We ran SCAN on LuIr2 (space group Fd-3m) and found that its formation energy from the elements is -0.95 eV/atom. We ran PBE+U on rocksalt vanadium monoxide (space group #225) and found that its formation energy from the elements is -2.07 eV/atom. Experimentally, it has a formation enthalpy of -432 kJ/mol (face-centred cubic, NaCl type, 298 K). When claudetite (diarsenic trioxide) (space group #14) is calculated with r2SCAN+D4, the formation energy from the elements is -1.29 eV/atom. In the lab, it shows a formation enthalpy of -156.2 kcal/mol (claudetite, single crystal, 298 K). When rocksalt lanthanum nitride is calculated with DFT-HSE06, the formation energy from the elements is -1.36 eV/atom. Measurements on it find a formation enthalpy of -72 kcal/mol (NaCl type).